Simulation summary

Crystal  System  Functional  Remark  Hf–Si separation at the saddle point for the bond that forms [Å]  N–Si separation at the saddle point for the bond that forms [Å]  Hf–N separation at the saddle point for the bond that breaks [Å]  Si-Si distance at the transition state, for a bond that the reaction breaks [Å]  Lower limit of the transition-state imaginary frequency [cm^-1]
Si(100)-(2×1), with one H on each dimer atom  reaction Hf(NEtMe)4 → Hf(NEtMe)3* + NEtMe* (opening one of the surface's Si-Si bonds; Hf(NEtMe)4 = tetrakis(ethylmethylamido)hafnium), 1.18 nm² cell  r2SCAN+rVV10  crowded by its periodic images  3.04  1.88  2.50  2.91  55